Relaxed structures from a DFT study of the reaction O-Si(SiCl3)Cl2* + H2O → O-SiCl2(OH)* + SiHCl3 (co-reactant's ligand exchange; following O-H* + Si2Cl6 → O-Si(SiCl3)Cl2* + HCl; the grafted Si is bonded to one O of the surface; SiCl3 = trichlorosilyl) on α-cristobalite SiO2(101) with 4.9 single silanols per nm²

They can include metastable forms, forms that only their symmetry keeps from distorting, and reference structures, such as a clean host or a free molecule. Many lattices were held, and may come from another functional. Learned potentials proposed many of the starting structures, and made any amorphous part.

A slab (5 Cl, 17 H, 65 O and 34 Si atoms), relaxed in r2SCAN+rVV10 with the first 40 atoms held:
121
Lattice="12.8567 0 0 -2.0524 12.6918 0 0 0 25" pbc="T T F"
H 7.08 2.814 6
H 3.353 5.987 6
H -0.375 9.16 6
H 8.755 12.333 6
H 1.73 0.184 6.474
H 10.859 3.357 6.474
H 7.132 6.53 6.474
H 3.405 9.703 6.474
O 5.86 1.102 7.332
O 2.133 4.275 7.332
O 11.262 7.448 7.332
O 7.535 10.621 7.332
Si 6.589 2.542 7.355
Si 2.862 5.715 7.355
Si -0.866 8.888 7.355
Si 8.264 12.061 7.355
Si 2.254 0.294 7.843
O 9.266 0.518 7.774
Si 11.383 3.467 7.843
O 5.539 3.691 7.774
Si 7.656 6.64 7.843
O 1.812 6.864 7.774
Si 3.929 9.813 7.843
O 10.942 10.037 7.774
O 0 2.816 7.898
O 9.129 5.989 7.898
O 5.402 9.162 7.898
O 1.675 12.335 7.898
Si 5.232 0.017 8.345
O 2.383 1.84 8.29
Si 1.505 3.19 8.345
O 11.512 5.013 8.29
Si 10.634 6.363 8.345
O 7.785 8.186 8.29
Si 6.907 9.536 8.345
O 4.058 11.358 8.29
O 7.806 2.577 8.414
O 4.078 5.75 8.414
O 0.351 8.923 8.414
O 9.48 12.096 8.414
Si 9.109 1.724 8.848
Si 5.373 4.892 8.848
O 10.411 2.678 8.866
O 6.681 5.843 8.867
Si 1.652 8.065 8.854
O 2.953 9.023 8.866
Si 10.777 11.238 8.854
O -0.772 12.189 8.867
O 5.267 0.632 9.837
O 1.538 3.838 9.82
O 10.694 6.979 9.832
O 6.898 10.169 9.835
O 5.134 4.297 10.328
O 8.941 1.166 10.356
O 1.466 7.492 10.351
O 10.55 10.674 10.351
O 0.148 2.118 11.222
O 9.194 5.352 11.25
Si 4.611 0.372 11.284
Si 0.888 3.56 11.264
Si 10.039 6.734 11.281
O 5.512 8.481 11.288
Si 6.29 9.899 11.306
O 1.761 11.656 11.26
O 3.597 1.579 11.627
O -0.158 4.732 11.622
O 9.041 7.963 11.588
O 5.279 11.096 11.718
Si 5.671 4.479 11.842
Si 9.448 1.391 11.876
Si 1.959 7.662 11.886
Si 11.076 10.842 11.875
O 7.142 3.826 11.972
O -0.311 10.193 12.017
O 10.911 0.765 12.122
O 3.432 7.042 12.096
O 5.819 6.036 12.235
O 9.546 2.948 12.293
Si 8.645 4.29 12.339
O 2.068 9.223 12.307
O -1.637 12.399 12.288
O 5.773 0.375 12.412
Si 12.466 1.104 12.373
O 2.058 3.59 12.381
O 11.184 6.712 12.42
Si 4.975 7.409 12.39
O 7.482 9.915 12.394
Si 1.216 10.59 12.354
O 8.393 0.615 12.824
Si 3.366 2.721 12.754
O 4.65 3.702 12.829
Si -0.344 5.854 12.785
O 0.911 6.876 12.826
Si 8.797 9.05 12.761
Si 5.085 12.294 12.782
O 10.056 10.065 12.861
O -0.178 1.812 13.828
O 8.758 5.034 13.785
O 1.376 11.307 13.812
O 5.135 8.016 13.884
H 0.729 1.797 14.17
O 3.004 2.025 14.182
O -0.522 5.152 14.23
H 8.778 7.368 14.232
H 6.034 8.14 14.215
O 8.482 8.286 14.162
H -0.486 4.188 14.261
O 4.949 11.723 14.304
H 3.456 1.201 14.397
H 1.773 10.779 14.51
H 8.873 4.472 14.56
Cl 6.464 2.432 15.054
Cl 7.696 11.272 15.397
Si 5.786 11.936 15.677
Cl 9.602 2.432 15.982
Si 7.804 1.508 16.303
Cl 4.85 10.799 17.089
H 8.028 11.962 17.944
O 9.52 0.022 18.163
Cl 7.112 1.876 18.187
H 6.937 12.433 18.916

A slab (5 Cl, 17 H, 65 O and 34 Si atoms), relaxed in r2SCAN+rVV10 with the first 40 atoms held:
121
Lattice="12.8567 0 0 -2.0524 12.6918 0 0 0 25" pbc="T T F"
H 7.08 2.814 6
H 3.353 5.987 6
H -0.375 9.16 6
H 8.755 12.333 6
H 1.73 0.184 6.474
H 10.859 3.357 6.474
H 7.132 6.53 6.474
H 3.405 9.703 6.474
O 5.86 1.102 7.332
O 2.133 4.275 7.332
O 11.262 7.448 7.332
O 7.535 10.621 7.332
Si 6.589 2.542 7.355
Si 2.862 5.715 7.355
Si -0.866 8.888 7.355
Si 8.264 12.061 7.355
Si 2.254 0.294 7.843
O 9.266 0.518 7.774
Si 11.383 3.467 7.843
O 5.539 3.691 7.774
Si 7.656 6.64 7.843
O 1.812 6.864 7.774
Si 3.929 9.813 7.843
O 10.942 10.037 7.774
O 0 2.816 7.898
O 9.129 5.989 7.898
O 5.402 9.162 7.898
O 1.675 12.335 7.898
Si 5.232 0.017 8.345
O 2.383 1.84 8.29
Si 1.505 3.19 8.345
O 11.512 5.013 8.29
Si 10.634 6.363 8.345
O 7.785 8.186 8.29
Si 6.907 9.536 8.345
O 4.058 11.358 8.29
O 7.806 2.577 8.414
O 4.078 5.75 8.414
O 0.351 8.923 8.414
O 9.48 12.096 8.414
Si 9.108 1.724 8.848
Si 5.373 4.889 8.849
O 10.411 2.676 8.867
O 6.68 5.842 8.867
Si 1.655 8.066 8.854
O 2.953 9.027 8.865
Si 10.776 11.237 8.851
O -0.773 12.188 8.868
O 5.273 0.641 9.833
O 1.512 3.825 9.83
O 10.687 6.986 9.831
O 6.918 10.181 9.827
O 5.141 4.274 10.322
O 10.536 10.653 10.337
O 8.919 1.172 10.353
O 1.501 7.495 10.355
O 9.268 5.288 11.237
O 5.544 8.462 11.246
O 1.754 11.68 11.249
Si 4.613 0.391 11.28
O 0.165 2.128 11.302
Si 0.902 3.572 11.302
Si 10.049 6.708 11.283
Si 6.294 9.893 11.286
O 3.606 1.598 11.627
O 9.01 7.901 11.615
O -0.135 4.751 11.678
O 5.252 11.067 11.678
Si 5.693 4.455 11.832
Si 9.438 1.343 11.875
Si 1.994 7.696 11.888
Si 11.075 10.816 11.854
O 7.166 3.806 11.96
O -0.311 10.161 11.975
O 10.907 0.716 12.07
O 3.466 7.083 12.133
O 5.843 6.018 12.193
Si 8.67 4.262 12.335
O 2.089 9.263 12.289
Si 1.201 10.608 12.326
O -1.638 12.37 12.267
O 5.778 0.38 12.409
Si 12.451 1.067 12.391
O 9.534 2.889 12.352
O 2.099 3.618 12.387
O 11.195 6.722 12.419
Si 5.028 7.401 12.369
O 7.483 9.921 12.382
Si 8.786 9.035 12.747
O 8.399 0.527 12.808
Si 3.389 2.728 12.771
O 4.691 3.689 12.843
Si -0.311 5.906 12.813
O 0.942 6.925 12.828
O 10.065 10.021 12.839
Si 5.066 12.248 12.76
O 8.791 5.066 13.75
O 1.326 11.361 13.769
O 12.561 1.686 13.886
O 5.3 8.004 13.851
H 6.23 8.045 14.118
H 0.588 1.876 14.23
O 3.03 2.026 14.192
O 8.432 8.314 14.169
O 4.892 11.595 14.237
O -0.392 5.312 14.308
H 8.784 7.42 14.28
H 3.437 1.171 14.38
H 8.52 4.569 14.536
H 11.801 4.652 14.537
H 1.33 10.806 14.557
Cl 7.673 2.574 15.401
Si 9.617 1.706 15.669
Si 4.32 11.359 15.702
Cl 3.265 9.635 15.813
Cl 5.221 0.189 16.359
Cl 10.62 3.422 16.397
H 6.254 10.623 16.582
O 5.572 11.28 16.77
H 6.246 12.551 17.61
Cl 8.942 0.88 18.165

A slab (5 Cl, 17 H, 65 O and 34 Si atoms), relaxed in r2SCAN+rVV10 with the first 40 atoms held:
121
Lattice="12.8567 0 0 -2.0524 12.6918 0 0 0 25" pbc="T T F"
H 7.08 2.814 6
H 3.353 5.987 6
H -0.375 9.16 6
H 8.755 12.333 6
H 1.73 0.184 6.474
H 10.859 3.357 6.474
H 7.132 6.53 6.474
H 3.405 9.703 6.474
O 5.86 1.102 7.332
O 2.133 4.275 7.332
O 11.262 7.448 7.332
O 7.535 10.621 7.332
Si 6.589 2.542 7.355
Si 2.862 5.715 7.355
Si -0.866 8.888 7.355
Si 8.264 12.061 7.355
Si 2.254 0.294 7.843
O 9.266 0.518 7.774
Si 11.383 3.467 7.843
O 5.539 3.691 7.774
Si 7.656 6.64 7.843
O 1.812 6.864 7.774
Si 3.929 9.813 7.843
O 10.942 10.037 7.774
O 0 2.816 7.898
O 9.129 5.989 7.898
O 5.402 9.162 7.898
O 1.675 12.335 7.898
Si 5.232 0.017 8.345
O 2.383 1.84 8.29
Si 1.505 3.19 8.345
O 11.512 5.013 8.29
Si 10.634 6.363 8.345
O 7.785 8.186 8.29
Si 6.907 9.536 8.345
O 4.058 11.358 8.29
O 7.806 2.577 8.414
O 4.078 5.75 8.414
O 0.351 8.923 8.414
O 9.48 12.096 8.414
Si 5.373 4.891 8.849
Si 10.776 11.237 8.85
Si 9.108 1.722 8.854
O 10.411 2.675 8.866
O 6.681 5.841 8.868
Si 1.652 8.065 8.853
O 2.953 9.024 8.865
O -0.773 12.188 8.867
O 5.247 0.637 9.839
O 1.517 3.848 9.814
O 10.707 6.985 9.828
O 6.931 10.171 9.832
O 5.135 4.299 10.333
O 10.536 10.655 10.335
O 8.931 1.176 10.367
O 1.482 7.488 10.35
O 9.298 5.275 11.227
O 5.535 8.452 11.229
Si 4.618 0.389 11.304
O 0.187 2.111 11.254
Si 0.899 3.567 11.273
Si 10.066 6.702 11.276
Si 6.311 9.87 11.288
O 1.766 11.675 11.29
O 9.025 7.896 11.588
O 3.622 1.595 11.687
O -0.155 4.73 11.652
O 5.278 11.05 11.688
Si 5.691 4.476 11.841
Si 9.454 1.355 11.892
Si 1.979 7.678 11.881
Si 11.077 10.812 11.852
O 7.164 3.828 11.954
O -0.312 10.15 11.97
O 10.93 0.747 12.088
O 3.455 7.063 12.105
O 5.843 6.033 12.233
O 2.1 3.633 12.347
Si 8.669 4.275 12.334
O 2.082 9.24 12.291
Si 1.197 10.59 12.346
O -1.632 12.365 12.268
O 5.815 0.371 12.398
Si 12.482 1.077 12.377
O 9.524 2.901 12.36
O 11.205 6.716 12.421
Si 5.006 7.408 12.359
O 7.482 9.869 12.403
Si 8.806 9.003 12.749
O 8.437 0.509 12.829
Si 3.381 2.762 12.789
Si -0.313 5.874 12.8
O 0.938 6.896 12.829
O 10.064 10.018 12.834
Si 5.097 12.243 12.754
O 4.695 3.708 12.859
O 8.773 5.095 13.737
O -0.201 1.742 13.849
O 5.234 8.058 13.833
O 1.314 11.308 13.801
H 0.704 1.833 14.182
O 2.948 2.161 14.228
H 8.86 7.339 14.221
H 6.143 8.026 14.166
O 8.512 8.241 14.157
O 4.884 11.601 14.242
O -0.415 5.229 14.275
H 12.037 4.36 14.362
H 8.189 4.855 14.475
H 1.164 10.77 14.582
H 3.584 1.738 14.819
Si 6.76 2.443 15.322
Si 4.92 10.852 15.629
Cl 3.338 9.674 15.98
Cl 6.652 4.452 16.059
Cl 6.679 10.011 16.065
Cl 5.038 1.594 16.619
Cl 8.404 1.735 16.723
O 4.774 12.059 16.847
H 3.945 12.667 16.806
H 7.578 0.09 16.867

A slab (5 Cl, 17 H, 65 O and 34 Si atoms), relaxed in r2SCAN+rVV10 with the first 40 atoms held:
121
Lattice="12.8567 0 0 -2.0524 12.6918 0 0 0 25" pbc="T T F"
H 7.08 2.814 6
H 3.353 5.987 6
H -0.375 9.16 6
H 8.755 12.333 6
H 1.73 0.184 6.474
H 10.859 3.357 6.474
H 7.132 6.53 6.474
H 3.405 9.703 6.474
O 5.86 1.102 7.332
O 2.133 4.275 7.332
O 11.262 7.448 7.332
O 7.535 10.621 7.332
Si 6.589 2.542 7.355
Si 2.862 5.715 7.355
Si -0.866 8.888 7.355
Si 8.264 12.061 7.355
Si 2.254 0.294 7.843
O 9.266 0.518 7.774
Si 11.383 3.467 7.843
O 5.539 3.691 7.774
Si 7.656 6.64 7.843
O 1.812 6.864 7.774
Si 3.929 9.813 7.843
O 10.942 10.037 7.774
O 0 2.816 7.898
O 9.129 5.989 7.898
O 5.402 9.162 7.898
O 1.675 12.335 7.898
Si 5.232 0.017 8.345
O 2.383 1.84 8.29
Si 1.505 3.19 8.345
O 11.512 5.013 8.29
Si 10.634 6.363 8.345
O 7.785 8.186 8.29
Si 6.907 9.536 8.345
O 4.058 11.358 8.29
O 7.806 2.577 8.414
O 4.078 5.75 8.414
O 0.351 8.923 8.414
O 9.48 12.096 8.414
Si 5.374 4.891 8.849
Si 9.107 1.723 8.853
O 10.411 2.675 8.866
O 6.68 5.843 8.867
Si 1.651 8.067 8.856
O 2.955 9.022 8.864
Si 10.777 11.238 8.853
O -0.772 12.189 8.866
O 5.274 0.645 9.829
O 1.534 3.832 9.824
O 10.683 6.98 9.832
O 6.92 10.154 9.838
O 5.146 4.292 10.33
O 10.545 10.677 10.348
O 8.92 1.18 10.365
O 1.461 7.519 10.362
O 0.106 2.133 11.22
O 9.178 5.349 11.239
O 1.767 11.652 11.228
Si 4.603 0.376 11.264
Si 0.87 3.564 11.265
Si 10.02 6.737 11.278
O 5.499 8.495 11.306
Si 6.288 9.908 11.302
O 3.565 1.568 11.591
O -0.158 4.754 11.615
O 9.02 7.966 11.585
O 5.283 11.131 11.643
Si 9.409 1.393 11.895
Si 5.646 4.481 11.856
Si 1.938 7.697 11.901
Si 11.06 10.855 11.873
O 7.117 3.837 12.042
O -0.322 10.22 12.019
O 10.874 0.768 12.129
O 3.407 7.07 12.113
O 5.777 6.041 12.239
O 9.51 2.95 12.322
Si 8.632 4.309 12.349
O 2.049 9.255 12.338
O -1.666 12.415 12.282
O 5.759 0.399 12.398
Si 12.428 1.115 12.37
O 2.034 3.566 12.39
O 11.159 6.706 12.421
Si 4.952 7.424 12.403
O 7.461 9.924 12.415
Si 1.201 10.626 12.352
Si 3.343 2.689 12.739
O 8.356 0.611 12.844
O 4.62 3.68 12.822
Si -0.353 5.87 12.785
O 0.882 6.912 12.83
Si 8.783 9.054 12.762
Si 5.059 12.28 12.753
O 10.04 10.071 12.851
O -0.226 1.822 13.826
O 8.783 5.099 13.767
O 1.339 11.41 13.778
O 5.115 8.019 13.901
H 3.271 1.007 14.206
H 0.679 1.833 14.171
O 3.038 1.945 14.158
H -0.587 4.202 14.245
O -0.487 5.161 14.23
H 8.785 7.369 14.223
H 6.008 8.187 14.23
O 8.485 8.287 14.162
O 4.852 11.592 14.196
H 1.766 10.946 14.511
H 8.668 4.597 14.583
H 5.667 2.213 15.003
Cl 5.713 5.043 15.637
Si 4.91 11.241 15.751
Si 6.095 3.105 16.079
Cl 6.565 10.135 16.137
Cl 3.237 10.179 16.218
Cl 8.145 2.923 16.265
O 4.873 12.556 16.692
H 7.754 0.321 16.871
Cl 5.233 2.62 17.839

A slab (5 Cl, 17 H, 65 O and 34 Si atoms), relaxed in r2SCAN+rVV10 with the first 40 atoms held:
121
Lattice="12.8567 0 0 -2.0524 12.6918 0 0 0 25" pbc="T T F"
H 7.08 2.814 6
H 3.353 5.987 6
H -0.375 9.16 6
H 8.755 12.333 6
H 1.73 0.184 6.474
H 10.859 3.357 6.474
H 7.132 6.53 6.474
H 3.405 9.703 6.474
O 5.86 1.102 7.332
O 2.133 4.275 7.332
O 11.262 7.448 7.332
O 7.535 10.621 7.332
Si 6.589 2.542 7.355
Si 2.862 5.715 7.355
Si -0.866 8.888 7.355
Si 8.264 12.061 7.355
Si 2.254 0.294 7.843
O 9.266 0.518 7.774
Si 11.383 3.467 7.843
O 5.539 3.691 7.774
Si 7.656 6.64 7.843
O 1.812 6.864 7.774
Si 3.929 9.813 7.843
O 10.942 10.037 7.774
O 0 2.816 7.898
O 9.129 5.989 7.898
O 5.402 9.162 7.898
O 1.675 12.335 7.898
Si 5.232 0.017 8.345
O 2.383 1.84 8.29
Si 1.505 3.19 8.345
O 11.512 5.013 8.29
Si 10.634 6.363 8.345
O 7.785 8.186 8.29
Si 6.907 9.536 8.345
O 4.058 11.358 8.29
O 7.806 2.577 8.414
O 4.078 5.75 8.414
O 0.351 8.923 8.414
O 9.48 12.096 8.414
Si 9.109 1.723 8.841
Si 1.653 8.066 8.848
O 10.41 2.678 8.867
Si 5.376 4.891 8.851
O 6.68 5.845 8.865
O 2.954 9.025 8.865
Si 10.777 11.237 8.851
O -0.775 12.191 8.867
O 5.262 0.633 9.841
O 1.501 3.834 9.827
O 10.68 6.99 9.832
O 6.934 10.171 9.829
O 8.937 1.127 10.329
O 5.161 4.298 10.338
O 1.475 7.483 10.34
O 10.556 10.656 10.342
Si 4.614 0.399 11.298
O 0.152 2.155 11.314
Si 0.894 3.6 11.302
O 9.203 5.363 11.261
Si 10.037 6.75 11.29
O 5.547 8.492 11.287
Si 6.309 9.915 11.292
O 1.735 11.701 11.284
O 3.627 1.623 11.65
O 9.032 7.973 11.619
O 5.282 11.118 11.637
O -0.14 4.773 11.694
Si 9.457 1.359 11.839
Si 5.712 4.49 11.849
Si 1.996 7.687 11.86
Si 11.099 10.825 11.857
O 7.179 3.831 11.996
O -0.295 10.162 11.999
O 10.912 0.704 12.082
O 3.463 7.049 12.059
O 9.599 2.922 12.21
O 5.86 6.051 12.223
O 2.12 9.255 12.243
O -1.603 12.391 12.242
Si 8.699 4.264 12.337
Si 1.225 10.592 12.345
O 5.78 0.373 12.425
Si 12.456 1.06 12.367
O 2.097 3.637 12.378
O 11.188 6.742 12.423
Si 5.001 7.414 12.378
O 7.486 9.964 12.399
Si 5.1 12.28 12.738
O 8.39 0.619 12.796
Si 3.396 2.768 12.774
Si -0.315 5.935 12.829
O 0.943 6.948 12.824
Si 8.794 9.086 12.77
O 4.695 3.728 12.852
O 10.073 10.078 12.858
O 8.867 4.882 13.828
O 1.376 11.277 13.816
O 12.578 1.66 13.892
O 5.132 8.013 13.877
H 0.622 1.845 14.201
O 2.999 2.108 14.207
H 6.021 8.136 14.233
O 8.446 8.375 14.19
O 5.003 11.605 14.217
O -0.389 5.365 14.327
H 9.402 4.325 14.424
H 8.847 7.516 14.367
H 3.555 1.411 14.571
H 11.803 4.712 14.608
H 1.51 10.693 14.566
H 11.304 2.637 14.721
O 10.762 3.33 15.157
Cl 6.821 2.528 15.371
Cl 7.655 12.065 15.616
Si 5.637 11.785 15.688
H 10.781 3.127 16.097
Si 6.655 0.945 16.64
Cl 5.229 10.126 16.783
Cl 4.662 0.51 16.855
Cl 7.427 1.439 18.455

A slab (5 Cl, 17 H, 65 O and 34 Si atoms), relaxed in r2SCAN+rVV10 with the first 40 atoms held:
121
Lattice="12.8567 0 0 -2.0524 12.6918 0 0 0 25" pbc="T T F"
H 7.08 2.814 6
H 3.353 5.987 6
H -0.375 9.16 6
H 8.755 12.333 6
H 1.73 0.184 6.474
H 10.859 3.357 6.474
H 7.132 6.53 6.474
H 3.405 9.703 6.474
O 5.86 1.102 7.332
O 2.133 4.275 7.332
O 11.262 7.448 7.332
O 7.535 10.621 7.332
Si 6.589 2.542 7.355
Si 2.862 5.715 7.355
Si -0.866 8.888 7.355
Si 8.264 12.061 7.355
Si 2.254 0.294 7.843
O 9.266 0.518 7.774
Si 11.383 3.467 7.843
O 5.539 3.691 7.774
Si 7.656 6.64 7.843
O 1.812 6.864 7.774
Si 3.929 9.813 7.843
O 10.942 10.037 7.774
O 0 2.816 7.898
O 9.129 5.989 7.898
O 5.402 9.162 7.898
O 1.675 12.335 7.898
Si 5.232 0.017 8.345
O 2.383 1.84 8.29
Si 1.505 3.19 8.345
O 11.512 5.013 8.29
Si 10.634 6.363 8.345
O 7.785 8.186 8.29
Si 6.907 9.536 8.345
O 4.058 11.358 8.29
O 7.806 2.577 8.414
O 4.078 5.75 8.414
O 0.351 8.923 8.414
O 9.48 12.096 8.414
Si 9.106 1.723 8.846
Si 5.376 4.892 8.847
Si 10.776 11.237 8.848
O 10.41 2.674 8.868
O 6.681 5.846 8.866
Si 1.653 8.065 8.854
O 2.954 9.023 8.865
O -0.775 12.19 8.87
O 5.237 0.646 9.833
O 1.544 3.824 9.827
O 10.694 6.991 9.83
O 6.938 10.172 9.83
O 8.906 1.157 10.346
O 5.163 4.302 10.332
O 10.545 10.646 10.336
O 1.478 7.487 10.35
Si 4.61 0.409 11.301
O 0.154 2.172 11.312
Si 0.935 3.59 11.299
O 9.258 5.354 11.28
Si 10.075 6.75 11.296
O 5.555 8.495 11.289
Si 6.321 9.914 11.296
O 1.782 11.682 11.31
O -0.094 4.785 11.641
O 9.067 7.973 11.622
O 3.605 1.613 11.674
O 5.3 11.116 11.657
Si 9.467 1.356 11.85
Si 5.73 4.497 11.835
Si -1.747 10.84 11.837
Si 2.003 7.68 11.873
O 10.926 0.693 12.006
O 7.2 3.837 11.96
O -0.288 10.177 11.974
O 3.475 7.047 12.064
O 5.881 6.059 12.213
O -1.607 12.396 12.233
O 9.592 2.911 12.274
Si 8.709 4.265 12.343
O 2.126 9.247 12.26
O 5.82 0.424 12.379
Si 12.458 1.081 12.365
O 2.114 3.623 12.401
O 11.233 6.766 12.421
Si 5.013 7.414 12.379
O 7.506 9.951 12.401
Si 1.227 10.583 12.368
Si 5.103 12.296 12.732
O 8.433 0.585 12.833
Si 3.432 2.77 12.807
O 4.723 3.741 12.842
Si -0.298 5.907 12.797
O 0.964 6.918 12.843
Si 8.819 9.082 12.768
O 10.085 10.103 12.872
O 8.827 4.971 13.806
O -0.207 1.693 13.857
O 5.15 8.015 13.878
O 1.243 11.198 13.868
O -0.543 5.22 14.24
H 6.041 8.136 14.229
O 8.509 8.375 14.199
O 4.902 11.641 14.21
O 3.291 2.158 14.295
H 8.882 7.497 14.345
H -0.222 4.321 14.368
H 1.997 11.029 14.44
H 12.435 1.006 14.529
H 2.521 1.605 14.466
H 9.034 4.404 14.556
H 10.091 11.349 14.591
O 9.967 12.094 15.197
Cl 6.505 2.569 15.325
H 9.087 11.965 15.568
Cl 9.727 1.925 15.71
Si 5.31 11.842 15.751
Cl 6.939 10.684 16.193
Si 7.835 1.378 16.286
Cl 3.732 11.229 16.88
Cl 7.694 1.63 18.297

A slab (5 Cl, 17 H, 65 O and 34 Si atoms), relaxed in r2SCAN+rVV10 with the first 40 atoms held:
121
Lattice="12.8567 0 0 -2.0524 12.6918 0 0 0 25" pbc="T T F"
H 7.08 2.814 6
H 3.353 5.987 6
H -0.375 9.16 6
H 8.755 12.333 6
H 1.73 0.184 6.474
H 10.859 3.357 6.474
H 7.132 6.53 6.474
H 3.405 9.703 6.474
O 5.86 1.102 7.332
O 2.133 4.275 7.332
O 11.262 7.448 7.332
O 7.535 10.621 7.332
Si 6.589 2.542 7.355
Si 2.862 5.715 7.355
Si -0.866 8.888 7.355
Si 8.264 12.061 7.355
Si 2.254 0.294 7.843
O 9.266 0.518 7.774
Si 11.383 3.467 7.843
O 5.539 3.691 7.774
Si 7.656 6.64 7.843
O 1.812 6.864 7.774
Si 3.929 9.813 7.843
O 10.942 10.037 7.774
O 0 2.816 7.898
O 9.129 5.989 7.898
O 5.402 9.162 7.898
O 1.675 12.335 7.898
Si 5.232 0.017 8.345
O 2.383 1.84 8.29
Si 1.505 3.19 8.345
O 11.512 5.013 8.29
Si 10.634 6.363 8.345
O 7.785 8.186 8.29
Si 6.907 9.536 8.345
O 4.058 11.358 8.29
O 7.806 2.577 8.414
O 4.078 5.75 8.414
O 0.351 8.923 8.414
O 9.48 12.096 8.414
Si 9.108 1.72 8.844
Si 10.778 11.237 8.844
O 10.408 2.677 8.868
Si 5.377 4.891 8.851
O 6.681 5.846 8.867
Si 1.653 8.067 8.855
O 2.956 9.023 8.866
O -0.774 12.192 8.867
O 5.299 0.657 9.826
O 1.523 3.812 9.835
O 10.614 7.008 9.831
O 6.916 10.195 9.814
O 8.94 1.113 10.333
O 5.175 4.295 10.339
O 10.561 10.632 10.322
O 1.48 7.507 10.36
O 1.841 11.646 11.217
Si 4.658 0.377 11.275
O 0.136 2.169 11.343
Si 0.923 3.586 11.316
O 9.305 5.325 11.338
Si 10.057 6.759 11.328
O 5.675 8.451 11.323
Si 6.358 9.912 11.295
O 3.628 1.56 11.634
O -0.077 4.793 11.678
O 5.279 11.055 11.688
Si 9.484 1.316 11.841
O 9.014 7.915 11.771
Si -1.699 10.826 11.812
Si 5.731 4.453 11.852
Si 2.041 7.681 11.873
O -0.23 10.171 11.918
O 7.206 3.803 11.987
O 3.523 7.066 12.014
O 10.936 0.646 12.074
O 9.604 2.869 12.235
O -1.55 12.393 12.172
O 5.878 6.004 12.267
O 2.155 9.241 12.302
O 7.593 10.054 12.326
Si 1.276 10.592 12.309
O 5.827 0.382 12.402
Si 12.479 1.04 12.382
O 2.13 3.592 12.391
Si 8.725 4.222 12.361
O 11.288 6.814 12.366
Si 5.057 7.391 12.391
O 8.447 0.532 12.814
Si 3.421 2.7 12.771
O 4.721 3.663 12.839
Si -0.273 5.95 12.805
Si 8.849 9.14 12.815
O 10.171 10.073 12.839
Si 5.11 12.246 12.758
O 1.037 6.895 12.859
O 1.361 11.353 13.749
O 8.898 4.857 13.847
O 12.569 1.541 13.924
O 5.155 7.991 13.893
H 8.042 11.74 13.908
O 3.089 1.997 14.199
O 4.972 11.607 14.246
H 3.422 1.101 14.335
H 0.578 1.816 14.254
O -0.492 5.331 14.282
H 6.037 8.084 14.273
O 8.499 8.572 14.295
H 11.459 5.089 14.503
H 1.753 10.898 14.5
H 8.45 4.414 14.575
O 8.215 11.473 14.821
H 8.414 9.309 14.921
H 8.906 12.08 15.112
Cl 6.656 2.662 15.341
Cl 9.811 1.869 15.781
Si 5.034 11.93 15.819
Si 7.914 1.372 16.327
Cl 3.094 12.069 16.502
Cl 5.909 10.417 16.845
Cl 7.726 1.646 18.333

A slab (5 Cl, 17 H, 65 O and 34 Si atoms), relaxed in r2SCAN+rVV10 with the first 40 atoms held:
121
Lattice="12.8567 0 0 -2.0524 12.6918 0 0 0 25" pbc="T T F"
H 7.08 2.814 6
H 3.353 5.987 6
H -0.375 9.16 6
H 8.755 12.333 6
H 1.73 0.184 6.474
H 10.859 3.357 6.474
H 7.132 6.53 6.474
H 3.405 9.703 6.474
O 5.86 1.102 7.332
O 2.133 4.275 7.332
O 11.262 7.448 7.332
O 7.535 10.621 7.332
Si 6.589 2.542 7.355
Si 2.862 5.715 7.355
Si -0.866 8.888 7.355
Si 8.264 12.061 7.355
Si 2.254 0.294 7.843
O 9.266 0.518 7.774
Si 11.383 3.467 7.843
O 5.539 3.691 7.774
Si 7.656 6.64 7.843
O 1.812 6.864 7.774
Si 3.929 9.813 7.843
O 10.942 10.037 7.774
O 0 2.816 7.898
O 9.129 5.989 7.898
O 5.402 9.162 7.898
O 1.675 12.335 7.898
Si 5.232 0.017 8.345
O 2.383 1.84 8.29
Si 1.505 3.19 8.345
O 11.512 5.013 8.29
Si 10.634 6.363 8.345
O 7.785 8.186 8.29
Si 6.907 9.536 8.345
O 4.058 11.358 8.29
O 7.806 2.577 8.414
O 4.078 5.75 8.414
O 0.351 8.923 8.414
O 9.48 12.096 8.414
Si 9.109 1.722 8.851
O 10.41 2.677 8.866
Si 5.378 4.893 8.853
O 6.681 5.848 8.866
Si 1.65 8.065 8.854
O 2.954 9.02 8.868
Si 10.779 11.238 8.852
O -0.773 12.191 8.868
O 5.243 0.643 9.831
O 1.537 3.835 9.822
O 10.685 7.009 9.818
O 6.901 10.162 9.838
O 5.185 4.311 10.348
O 10.557 10.667 10.346
O 8.94 1.158 10.358
O 1.44 7.494 10.351
O 0.129 2.134 11.237
O 9.204 5.34 11.198
Si 9.997 6.752 11.246
Si 4.588 0.4 11.281
Si 0.876 3.572 11.264
O 5.462 8.516 11.299
Si 6.268 9.919 11.303
O 1.747 11.678 11.286
O 3.576 1.612 11.622
O -0.168 4.758 11.6
O 8.98 7.962 11.561
O 5.267 11.137 11.674
Si 9.44 1.387 11.882
Si 5.676 4.526 11.878
Si 1.926 7.668 11.887
Si 11.066 10.843 11.874
O -0.32 10.206 12.044
O 10.903 0.765 12.141
O 7.152 3.915 12.104
O 3.394 7.036 12.09
O 9.548 2.951 12.266
O 5.79 6.088 12.259
O 2.05 9.228 12.303
O -1.648 12.402 12.277
O 5.77 0.434 12.384
Si 12.458 1.106 12.383
O 2.036 3.615 12.392
Si 8.691 4.317 12.353
O 11.144 6.755 12.387
Si 4.923 7.446 12.401
O 7.447 9.919 12.41
Si 1.208 10.603 12.377
Si -0.398 5.884 12.746
Si 8.77 9.047 12.749
O 8.387 0.608 12.832
Si 3.355 2.751 12.755
O 4.636 3.733 12.834
O 0.876 6.877 12.833
O 10.03 10.06 12.838
Si 5.059 12.314 12.758
O -0.16 1.796 13.842
O 8.899 5.043 13.802
O 1.373 11.292 13.845
O 5.025 8.065 13.894
O 8.507 8.269 14.15
H 0.753 1.761 14.169
O 2.991 2.061 14.186
H 9.788 4.961 14.18
O -0.754 5.163 14.163
H 8.692 7.32 14.167
O 4.83 11.687 14.236
H -0.374 4.291 14.323
H 5.899 8.267 14.251
H 3.501 1.289 14.453
H 1.909 10.828 14.495
Cl 6.615 2.351 15.096
Cl 7.01 10.493 15.809
Si 5.383 11.722 15.756
Cl 9.767 1.808 15.957
Si 7.837 1.269 16.34
Cl 3.893 10.976 16.932
H 7.89 11.683 18.134
Cl 7.287 1.84 18.222
O 7.06 12.116 18.36
H 9.331 0.09 19.019
